DFT results

r2SCAN+U+rVV10 gives C4H6CoO6 (P21/c) an effective density of valence states at 300 K of 1.4e+21 per cm³ and a distance to the next valence band of its spin of 0.06 eV. r2SCAN+U predicts that SrLaVO4 (I4mm) has a shear modulus of 84.2 GPa, a Young's modulus of 214 GPa, a Poisson ratio of 0.27, a density of 5.98 g/cm³, a hydrostatic bulk modulus of 153 GPa and a universal anisotropy index of 0.17.